DFT results

Crystal, Space group, System, Method, Remark, Result
Rh6SnPb, "Cmmm, No. 65", -, r2SCAN meta-GGA, -, density 12.68 g/cm³; mean distance to the nearest neighbour 2.763 Å; lattice constant a 5.689 Å; lattice constant b 7.615 Å; lattice constant c 5.705 Å; mean distance from Sn to its 12 nearest neighbours 2.785 Å
In3Au4Sb3Bi2, "Cm, No. 8", -, DFT (PBEsol), -, lattice constant a 8.014 Å; lattice constant b 4.629 Å; lattice constant c 16.73 Å
ScRuGa5, "P4/mmm, No. 123", -, DFT (PBEsol), -, density of states within about 0.4 eV of the Fermi level 0.367 states/eV per atom
Ti4C3N, "Pm-3m, No. 221", "neutral Ti-site vacancy (next to 6 C), 32-atom cell, from the pure elements", LAK, doubtful: it includes the strain energy of another functional's geometry, defect formation energy 7.94 eV
Rb3TiCl6, R-3, -, PET-OMat-S (machine-learned potential), -, shear modulus (Hill average) 4.37 GPa; Young's modulus (Hill average) 11.89 GPa; elastic constant C11 24.53 GPa; elastic constant C12 13.48 GPa; elastic constant C13 8.39 GPa; elastic constant C33 20.25 GPa
alpha-MoB2, "P6/mmm, No. 191", "Zn atom occupying a Mo lattice site, 1 in 8", DFT-LDA, doubtful: it includes the strain energy of another functional's geometry, substitution energy 1.96 eV
Ba2Ag, "P31m, No. 157", "neutral Ba-site vacancy (4-fold site), 27-atom cell", HSE06 hybrid DFT, -, density of states within about 0.4 eV of the Fermi level 0.913 states/eV per atom
AgNCO, "R-3, No. 148", "neutral C-on-N antisite defect, 24-atom cell", DFT (PBEsol), -, net spin moment of the cell 1 μB; largest spin moment on one atom 0.148 μB
LaPS, "Pnma, No. 62", "Si atom occupying a P lattice site, 1 in 8", r2SCAN meta-GGA, -, lattice constant a 5.762 Å; lattice constant b 5.648 Å; lattice constant c 17.32 Å; mean distance from the doped site to its 2 nearest neighbours 2.275 Å; change in volume per atom 0.537 %
Ni2AuSn4, "R-3m, No. 166", "(10-11) surface, 7.2 Å film", HSE06 hybrid DFT, -, calculated band gap 0.00 eV
AgSnSb, F-43m, "neutral H interstitial, 24-atom cell", HSE06 hybrid DFT, -, calculated gap between filled and empty levels 0.000 eV
VMoF6, "R-3, No. 148", -, GW (G0W0@r2SCAN), -, calculated widest gap near the Fermi level 2.040 eV; calculated gap between filled and empty levels 2.040 eV
CaRuGa2, "Pnma, No. 62", -, MACE-MPA-0 (machine-learned potential), without LO-TO splitting, top optical phonon 230 cm⁻¹
V3PdCu, "I4mm, No. 107", "neutral Cu-site vacancy, 25-atom cell, from the pure elements", DFT (PBEsol), -, defect formation energy 1.28 eV
BaPt4Si4, "I4/m, No. 87", "(100) surface, 16.9 Å film", HSEsol, doubtful: it includes the strain energy of another functional's geometry, surface energy 1.44 J/m²
celestite (SrSO4), -, "Se atom occupying a S lattice site, 25% Se", r2SCAN0, -, calculated widest gap near the Fermi level 8.248 eV; calculated gap between filled and empty levels 8.248 eV